H|Ge5Si1|Cl at −1% strain with 5×10¹² holes per cm² by r²SCAN => Stark shift of the gap -1 meV, gate voltage -0.0869 V, capacitance-equivalent thickness 1.90 nm
MnVO5 [Cm] by r2SCAN+U => density 3.44 g/cm³, energy above competing phases 239 meV/atom